First-principles data

[DFT (PBE)] TiO2 (Pnma) (remark: doubtful: it includes the strain energy of another functional's geometry): energy relative to the anatase structure = 8.94 meV/atom